Computed values

N_O defect in amorphous InGaZnO$_4$ with a low mass density of 5.53 g cm⁻³, O site with bonds of 1.82 Å to Zn, 1.90 Å to Ga, and 2.21 and 2.49 Å to In before substitution by HISS (remark: a learned potential made the glass; not checked against measurements, and a related check on crystals missed; a single hole may be bound too weakly; one site in one model) -> donor level (1+/0) below E$_c$ 2.68 eV, acceptor level (0/1−) below E$_c$ 1.46 eV, donor level (1+/0) above E$_v$ 0.62 eV, acceptor level (0/1−) above E$_v$ 1.85 eV